Computed values

formula; symmetry; functional; CBM effective mass [m_e]
ordered In0.6Al0.4As0.8Sb0.2; P1; r2SCAN+D3(BJ); 0.06
Li6Cl4IBr; Cmmm; LDA; 0.41